First-principles data

[r2SCAN+rVV10] Co_3 on O-terminated TiN(111), O filling every site of the next N layer, best structure from the search, no reaction with the substrate (remark: this method missed its lab check; rests on an intact structure that is metastable against reacting with the surface; an idealized termination): energy per atom to break the cluster up completely into isolated adatoms on the surface = -0.04 eV, reaction energy for cluster(N) → cluster(N−1) + isolated adatom, all adsorbed = 0.23 eV, E_bind per atom, free-atom reference (positive = stable) = 2.82 eV
[transition-state theory with Eckart tunneling on PBE0-D3(BJ)//ωB97X-D3(BJ)] reaction of SiHCl3 with HCOOH to form SiCl3OCHO and H2 in the gas phase (remark: the same calculation in ωB97M-V missed its lab check on rates): log₁₀[k∞(100 °C)/(cm³ molec⁻¹ s⁻¹)] = -26.6, log₁₀[k∞(200 °C)/(cm³ molec⁻¹ s⁻¹)] = -24.1, log₁₀[k∞(300 °C)/(cm³ molec⁻¹ s⁻¹)] = -22.4, log₁₀[k∞(400 °C)/(cm³ molec⁻¹ s⁻¹)] = -21.1
[HISS] near-interfacial V_O defect with one S atom added, a-Al2O3 on a-InGaZnO4, at a depth of 1.2 Å in amorphous Al2O3 from interface 1 (remark: one site in one model; includes a wider rearrangement of the stack; a lower structure may be missing; not checked against measurements): dissociation energy for release of a free S atom, defect charge q = +2 in both initial and final states = 0.11 eV, S binding energy with EF at the valence band edge of a-InGaZnO4 (free-atom reference, positive = bound) = 0.11 eV, binding energy of S relative to a free S atom (positive if bound), Fermi level at midgap of amorphous InGaZnO4 = 0.40 eV, Eb(S) at EF = EC of a-InGaZnO4 (vs. free S atom, Eb > 0 means bound) = 3.96 eV
[transition-state theory on optB88-vdW//r2SCAN+rVV10] a-Si3N4 with an areal density of 4.3 per nm² for NH2 and 4.3 per nm² for NH, reaction [C5H9O2]* + Ru(tmm)(CO)3 → [C5H9O2]Ru(tmm)(CO)2* + CO (Ru(tmm)(CO)3 = tricarbonyl(trimethylenemethane)ruthenium) at a full inhibitor layer of pivalic acid (bound by tBuCOOH + NH2* → C5H9O2* + NH3; 3.4 per nm²), less one molecule per cell,, 1.16 nm² surface unit cell, gas-phase pressure of 10 Pa (remark: not checked against measurements; its edge-sharing tetrahedra may be unusually reactive; one patch of a glass that a learned potential made; the slab has a lower form; with estimated vibrations): log10 of the site-normalised net rate (s⁻¹) at 150 °C, parallel reactions not considered = -11.1, log10 of the site-normalised net rate (s⁻¹) at 250 °C, parallel reactions not considered = -9.0, log10 of the site-normalised net rate (s⁻¹) at 350 °C, parallel reactions not considered = -7.6
[r2SCAN+rVV10] unsupported 12-cation-layer (011) slab cleaved from ferroelectric o-ZrO2 (Pca21), P ∥ c, 1×2 cell, 1 O²⁻ moved (P− face → P+ face) per 76 Å² (remark: not checked against measurements; the k-mesh can miss a band edge): ionization energy at the positive polar face = 5.79 eV, IP on the negative side of the polarization = 5.88 eV, χ (P⁺ surface) = 2.39 eV, electron affinity of the negative polar surface = 2.47 eV, calculated energy band gap (counting any surface states) = 3.41 eV
[ωB97M-V//ωB97X-D3(BJ)] gaseous Ti(NEtMe), name: (ethylmethylamido)titanium (remark: the doublet is spin-contaminated, so the true gap may differ much; a ground state's spin is unsure): change in electronic energy from quartet to doublet = 0.13 eV
[DFT (r2SCAN)] Sn-for-Al substitution at the (101)[010] symmetric tilt grain boundary in the θ phase CuAl2, energetically preferred site, 0.92 nm² of boundary area per solute atom (remark: a lower structure of the clean boundary exists): nearest Cu neighbour distance from the Sn solute = 2.56 angstrom, nearest Al neighbour distance from the Sn solute = 2.96 angstrom, net atomic charge of the Sn solute (Bader) = -0.17 e, Voronoi volume VV of solute Sn = 18.8 Å³
[DFT (r2SCAN)] amorphous InGaZnO4 (cooled at 3 K/ps), Ga atom (bonded to 5 O; 2.66 Å from the defect) at interstitial H (charge +1; as a hydroxyl; nearest metals Ga at 2.3 Å, Ga at 2.7 Å, In at 2.8 Å, Zn at 2.9 Å and In at 3.0 Å) (remark: not checked against measurements; a learned potential made the glass; includes a lasting rearrangement of the glass; without the cell's charged background, about 0.2 eV higher per unit of positive charge; with the core hole its sign may differ): Ga 1s XPS binding energy shift (initial-state approximation) referenced to the mean of all Ga sites in the defect-free film = -0.47 eV, Ga 1s binding energy shift in the initial-state approximation, relative to the same atom without the defect = -0.35 eV